Within r²SCAN, Na4C4P3N (space group No. 25) (remark: doubtful) is found to have a hole mass (harmonic mean over directions) of 1.355 m_e.
NbRu2Zn (space group No. 225) was studied in LDA, where its formation energy equals -0.24 eV per atom.
Within MACE-MPA-0 (machine-learned potential), Ti2ScN (space group R-3m) is found to have an elastic constant C44 of 18.90 GPa, a Poisson's ratio (Hill average) of 0.325, a longitudinal speed of sound in a polycrystal of 6.673 km/s, a transverse speed of sound in a polycrystal of 3.397 km/s and an elastic Debye temperature of 459.4 K.
ordered Cs0.5Rb0.5O (space group No. 5) (ordered, space group C2, 62% unlike pairs) was studied in r²SCAN, where its volume equals 24.3 Å³ per atom.